orthorhombic Bi11In20GaSe48 in F222
functional: HSEsol
calculated electronic band gap: 1.54 eV